Simulation summary

threefold-coordinated As with a dangling bond, bonded to one As, one Ga and one In, near the interface of Al2O3 on the As-terminated In0.5Ga0.5As(001) surface, 1.3 Å into the In0.5Ga0.5As from interface 1, the upper As-terminated (001) face of In0.5Ga0.5As against Al2O3, total charge 0, reaction: As-H + NH3 → As-NH2 + H2 | HISS (remark: one path at one site in one model; may include a change elsewhere in the stack; not checked against measurements) | initial-state energy E_IS referenced to the isolated neutral passivated dangling bond and NH3(g): -0.60 eV | transition state (TS) energy with the non-interacting neutral passivated defect and NH3 gas molecule as the reference: 1.84 eV | product-state energy referenced to the isolated neutral passivated defect and gaseous NH3: 0.69 eV
trivalent silicon center bonded to one Si and two O atoms near the interface in SiO2-covered Si0.75Ge0.25(110) strained to match Si, 1.4 Å into the amorphous SiO2 from interface 1, total charge 0, reaction: Si-H + NH3 → Si-NH2 + H2 | RPBE (remark: one path at one site in one model; an end point may not be fully relaxed; not checked against measurements) | initial-state energy E_IS referenced to the isolated neutral passivated dangling bond and NH3(g): 1.06 eV | product-state energy referenced to the isolated neutral passivated defect and gaseous NH3: 1.06 eV